Calculated properties

[DFT (r2SCAN)] monoclinic Ti2PdNiSi4 in Pm, external pressure of 3 GPa: density of states within about 0.2 eV of the Fermi level = 0.378 states/eV per atom
[WC] trigonal ZrTiVN3 in P3m1, (11-20) plane strained biaxially by -3%: density of states within about 0.2 eV of the Fermi level = 0.494 states/eV per atom
[DFT (r2SCAN)] orthorhombic Ti2CuAl in Cmmm, +3.6% axial strain along [100] at fixed cross-section: density of states within about 0.2 eV of the Fermi level = 1.021 states/eV per atom, mean Fermi velocity = 2.939 10⁵ m/s, energy relative to the unstrained cell = 9.836 meV/atom, uniaxial stress, positive in tension = 5.784 GPa
[LDA (VWN)] tetragonal Mn6AlSnC2 in P4/mmm: density of states within about 0.2 eV of the Fermi level = 0.774 states/eV per atom, spin polarisation near the Fermi level = -39.46 %, largest spin moment on one atom = 1.089 μB
[DFT-PBEsol] cubic Rb2WTlF6 in Fm-3m: density of states within about 0.2 eV of the Fermi level = 1.581 states/eV per atom
[optB86b-vdW] hexagonal beryllium in P6_3/mmc, (0001) plane strained biaxially by -0.8%: density of states within about 0.2 eV of the Fermi level = 0.066 states/eV per atom, energy relative to the unstrained cell = 1.103 meV/atom, mean in-plane stress, positive in tension = -2.741 GPa
[DFT (LDA)] trigonal HfNbCN in P3m1: density of states within about 0.2 eV of the Fermi level = 0.178 states/eV per atom, mean Fermi velocity = 4.687 10⁵ m/s
[DFT-PBE] orthorhombic Re3B in Cmcm, external pressure of 12 GPa: density of states within about 0.2 eV of the Fermi level = 0.554 states/eV per atom
[rev-vdW-DF2] cubic titanium in Fm-3m: density of states within about 0.2 eV of the Fermi level = 1.694 states/eV per atom, mean Fermi velocity = 3.500 10⁵ m/s, shear modulus (Hill average) = 36.61 GPa, Young's modulus (Hill average) = 99.14 GPa, elastic constant C11 = 139.2 GPa, elastic constant C12 = 100.1 GPa; vs experiment: Ti (alpha, hcp, P63/mmc): shear modulus 44 GPa (commercially pure); Ti (hcp): Young's modulus 116 GPa (average)
[DFT-PBE] rhombohedral PdAu in R-3m, -1.2% uniaxial strain parallel to [1-100] (remark: doubtful: the average over energy may be far from the value at the Fermi level itself, and can even change the other way): density of states within about 0.2 eV of the Fermi level = 0.659 states/eV per atom
[DFT-PBEsol] cubic RhCo in Pm-3m: density of states within about 0.2 eV of the Fermi level = 1.556 states/eV per atom, mean Fermi velocity = 2.880 10⁵ m/s, spin polarisation near the Fermi level = -71.26 %, largest spin moment on one atom = 2.071 μB
[DFT-PBE] monoclinic RuPdNi2Ge4 in Pm, (001) plane strained biaxially by -2.25%: density of states within about 0.2 eV of the Fermi level = 0.313 states/eV per atom, energy relative to the unstrained cell = 9.773 meV/atom, mean in-plane stress, positive in tension = -4.849 GPa